Simulation summary

rhombohedral ordered Mg1.5Zn1.5La (R3m, #160); PET-OMAD-S (machine-learned potential); mean atomic volume 22.5 A^3/atom
ZnC (P63/mmc); OFR2; DOS near EF (about ±0.4 eV) 0.143 states/eV per atom